| crystal | symmetry | system | method | remark | result |
|---|---|---|---|---|---|
| orthorhombic CsK2CdF5 | Immm | - | LDA | - | calculated smallest direct gap 4.271 eV |
| monoclinic Sc2Au2Zn3 | C2/m | neutral Zn self-interstitial, 28-atom simulation cell, with respect to the elemental phases | r²SCAN-L | doubtful: it includes the strain energy of another functional's geometry | formation energy 0.77 eV |